Calculations on orthorhombic Cd3GeSe5 (C2221, #20) with PET-MAD, quasi-harmonic to first order (on a structure that the potential relaxed and DFT didn't) yield a MLIP-predicted CLTE at room temperature, averaged over the three axes of 7.4 ppm/K, a Grüneisen parameter γ at room temperature (MLIP) of 0.56, an αa(300 K) from a machine-learned interatomic potential of 20.1 ppm/K, a linear thermal expansivity parallel to b at room temperature (machine-learned force field) of -2.8 ppm/K and an axial thermal expansivity (1/c)(dc/dT) at room temperature from an ML potential of 5.1 ppm/K.